Within GGA-PBEsol, the band of the O-H stretch of weakly hydrogen-bonded OH bonded to Si (the lower in wavenumber of 2 such; one mode per cell) at the reacting site after the step O-H* + HfCl4 → O-HfCl3* + HCl on α-cristobalite SiO2(101) surface with 4.9 single silanol groups per nm² (supercell cross-section 1.6 nm²) (remark: the product may have lower forms) is found to have an average length of the stretching bonds of 0.985 Å. An O atom (bonded to 2 In and 1 Ga; 3.57 Å from the defect) at an O vacancy (charge 0; the missing O was bonded to 2 In and 1 Ga; nearest metals Ga at 1.7 Å, In at 1.9 Å, In at 2.7 Å, In at 3.5 Å and In at 3.6 Å) in amorphous InGaZnO4 was studied in LAK on r2SCAN geometries (remark: such values missed their lab check; a learned potential made the glass), where its NQCC C_Q for ¹⁷O equals 4.94 MHz.